We ran DFT-r2SCAN on TlIn4Br3I2 (space group C2/m) and found that its ρ is 4.920 g/cm^3, its average nearest-neighbor distance ⟨dNN⟩ is 3.224 Å, its a-axis lattice constant is 17.06 Å, its unit-cell parameter b is 4.744 Å, its lattice parameter c is 11.98 Å and its lattice parameter β (conventional cell) is 126.3 °.